At the ωB97M-V//ωB97X-D3(BJ) level, gaseous Cu(Me-amd)2 (name: bis(N,N'-dimethylacetamidinato)copper) shows a N 2p share of the orbital emptied by vertical ionization of 85 %, a H 1s share of the orbital emptied by vertical ionization of 10 % and a root-mean-square radius of the orbital emptied by vertical ionization of 1.8 Å.
According to ωB97M-V//ωB97X-D3(BJ), gaseous LaH(NEtMe)2 (name: bis(ethylmethylamido)hydridolanthanum) has a N 2p share of the orbital emptied by vertical ionization of 71 %, a H 1s share of the orbital emptied by vertical ionization of 13 %, a La 5d share of the orbital emptied by vertical ionization of 7 %, a C 2p share of the orbital emptied by vertical ionization of 5 % and a root-mean-square radius of the orbital emptied by vertical ionization of 1.8 Å.